First-principles data

| formula | space group | method | remark | result |
|---|---|---|---|---|
| P63/mmc WSe2(0001) on R-3m RbLaO2(0001) | - | r²SCAN+rVV10 with HSE06 band edges | - | band offset VBM(film) − VBM(substrate) -0.302 eV; band offset CBM(film) − CBM(substrate) -3.63 eV |
| Immm V3B4(001)/Pm-3m BaSnO3(110) junction, lattice match 3 | - | r²SCAN+rVV10 | - | shortest interatomic distance across the interface 1.75 Å; interfacial dipole shift -0.209 eV |
| 1L-MoS2/1L-MoSeTe | - | r²SCAN+rVV10 with HSE06 band edges | - | band offset CBM(top layer) − CBM(bottom layer) -0.682 eV |
| Pnma Cr3C(011)/P6_3mc AlN(11-20) junction, lattice match 2 | - | r²SCAN+rVV10 | this method failed a lab check: work of separation | ideal work of separation (W_sep) 3.18 J m-2 |
| Fm-3m LiBr(100) on Ima2 Ca2Ga2O5(110) | - | r²SCAN+rVV10 | - | ideal work of separation (W_sep) 0.618 J m-2; shortest interatomic distance across the interface 1.79 Å; interfacial dipole shift -0.787 eV |
| Fm-3m CaF2(110) on top of Cc Ga2Se3(010) | - | r²SCAN+rVV10 with HSE06 band edges | - | band offset VBM(film) − VBM(substrate) -4.85 eV; band offset CBM(film) − CBM(substrate) 2.58 eV |
| MnTaN | P4/nmm | r2SCAN meta-GGA | - | total magnetic moment per atom 0.0 μB per atom |
| P-3m1 TiSe2(0001) on P63mc AlN(0001)A | - | r²SCAN+rVV10 with HSE06 band edges | this method failed a lab check: a barrier's change between two metals on one substrate | electron injection barrier 1.40 eV; hole injection barrier 4.24 eV |
| F-43m ZnS(110) covered by P6_3/mmc Pt2B(0001) | - | r²SCAN+rVV10 with HSE06 band edges | this method failed a lab check: a barrier's change between two metals on one substrate | electron injection barrier 1.58 eV; hole injection barrier 1.82 eV |
| 4H SiC(11-20)/Pna2_1 MgSiN2(010) junction | - | r²SCAN+rVV10 | - | ideal work of separation (W_sep) 4.34 J m-2; shortest interatomic distance across the interface 1.79 Å; interfacial dipole shift 1.96 eV |
| Ni4DySi | Cmmm, #65 | r2SCAN meta-GGA | - | bulk modulus 172 GPa |
| Pnma LaAsTe(101)/I4/m Ba2CaWO6(110) junction | - | r²SCAN+rVV10 | - | ideal work of separation (W_sep) 0.901 J m-2; shortest interatomic distance across the interface 2.55 Å; interfacial dipole shift 1.57 eV |
| In0.75Ga0.25As0.5625P0.4375/In0.25Al0.6875Ga0.0625As, pseudomorphic on InP(001) | - | HSE06 + spin-orbit coupling | - | band offset CBM(second layer) − CBM(first layer) 0.690 eV; band offset VBM(first layer) − VBM(second layer) 0.116 eV; theoretical band gap of the first layer 0.894 eV; theoretical band gap of the second layer 1.70 eV |
| In0.75Al0.1875Ga0.0625As/GaSb, pseudomorphic on In0.875Al0.125As(001) | - | HSE06 + spin-orbit coupling | - | band offset CBM(second layer) − CBM(first layer) 0.731 eV; band offset VBM(first layer) − VBM(second layer) -0.727 eV; theoretical band gap of the first layer 0.651 eV; theoretical band gap of the second layer 0.655 eV |
| PtSe2 on WSi2N4 | - | r²SCAN+rVV10 with HSE06 band edges | - | band offset CBM(top layer) − CBM(bottom layer) -1.12 eV |
| P-3m1 MgI2(0001) on top of P-3m1 SnS2(0001) | - | r²SCAN+rVV10 with HSE06 band edges | - | band offset VBM(film) − VBM(substrate) 0.529 eV; band offset CBM(film) − CBM(substrate) 2.38 eV |
| F-43m InP(110) on Fm-3m RbH(110), fit 2 | - | r²SCAN+rVV10 with HSE06 band edges | - | band offset VBM(film) − VBM(substrate) 1.50 eV; band offset CBM(film) − CBM(substrate) -1.02 eV |
| Fm-3m Au(100)/Pm-3m CsBr(110) junction, lattice match 2 | - | r²SCAN+rVV10 | - | shortest interatomic distance across the interface 2.95 Å; interfacial dipole shift 1.78 eV |
| Fm-3m NaBr(110) on top of Fm-3m K2Te(110), lattice match 2 | - | r²SCAN+rVV10 with HSE06 band edges | - | band offset VBM(film) − VBM(substrate) -2.61 eV; band offset CBM(film) − CBM(substrate) -0.0521 eV |
| P-62m Pt2Ge(10-10)/F-43m BeS(110) junction, lattice match 2 | - | r²SCAN+rVV10 | this method failed a lab check: work of separation | ideal work of separation (W_sep) 1.05 J m-2 |
| Pm-3m CsBr(110) on top of R-3m RbLuSe2(0001), lattice match 2 | - | r²SCAN+rVV10 with HSE06 band edges | - | band offset VBM(film) − VBM(substrate) -2.55 eV; band offset CBM(film) − CBM(substrate) 0.357 eV |
| Fm-3m LaS(100)/P-62m Pd2Si(11-21) junction | - | r²SCAN+rVV10 | - | ideal work of separation (W_sep) 1.84 J m-2; shortest interatomic distance across the interface 2.57 Å; contact potential difference Φ(film) − Φ(substrate) -3.11 eV |
| NbMgCsO4 | F-43m, #216 | r2SCAN meta-GGA | - | total magnetic moment per atom 0.0 μB per atom |
| Fm-3m RbF(100) on top of Fm-3m YN(100) | - | r²SCAN+rVV10 with HSE06 band edges | - | band offset VBM(film) − VBM(substrate) -5.43 eV; band offset CBM(film) − CBM(substrate) 1.25 eV |